Calculated properties

[Rh(NH3)5(H2O)]³⁺ in aqueous solution, oct., spin mult. 1 by B3LYP-D4/C-PCM with no outer waters -> shortest Rh–ammonia bond 2.041 Å, longest Rh–NH3 bond distance 2.086 Å, Rh–OH₂ distance 2.119 Å